Calculated properties

When a freestanding HfO2 membrane with (111) faces and 5 cation layers, derived from the cubic Fm-3m polymorph (at -3% biaxial strain, bare, held to its symmetry) is calculated with r2SCAN+rVV10 (remark: not checked against measurements; keeps its phase only while its symmetry is held), the spacing between cation layers 1 and 2 (counted from the surface, mean of both faces) is 2.981 Å and the spacing between cation layers 2 and 3 (counted from the surface, mean of both faces) is 3.029 Å.